DFT results

Calculations on the W2MoSi6 (100) surface (C2/m) (film thickness 11.8 Å) with revPBE (remark: doubtful: it includes the strain energy of another functional's geometry) yield a γ_surf of 2.27 J/m².
With MACE-MPA-0 (machine-learned potential), we obtain for the (11-20) surface of HfTaNbC3 (P3m1) (8.0 Å film) a γ_surf of 2.87 J/m².